Simulation summary

Compound, Space group, Method, Remark, ΔH_mix relative to Ca₃SiO (Imma) and Ca₃SiS (Imma) [meV atom⁻¹]
monoclinic Ca₆Si₂SO, C2/m, HSEsol, doubtful: it includes the strain energy of another functional's geometry, 37.71